Computed values

## tetragonal TiNbSr2O6 (P4/mmm)
r2SCAN results
density of states within about 0.4 eV of the Fermi level: 0.213 states/eV per atom

## PdNiSi2 (P21), (100) surface, 4.5 Å film
PBE results
surface energy: 0.77 J/m²

## alpha-SnO, 2D sheet, N = 3 layers
r2SCAN+D3(BJ) results
calculated smallest direct gap: 2.244 eV
experiment: bulk SnO (P4/nmm): smallest direct gap = 2.27 eV

## Zr2GeSiO8 (I-4), neutral Zr vacancy (site 2 of 2), 24-atom cell, from the pure elements
PBE results
formation energy: 16.56 eV